Simulation summary

(001) NiRb<sub>2</sub>S<sub>4</sub>Ta surface [C2/c] / r2SCAN+rVV10 / specific surface energy 0.20 J/m2
CsAgTe2 [C2/m] / r2SCAN meta-GGA / formation enthalpy -0.62 eV/atom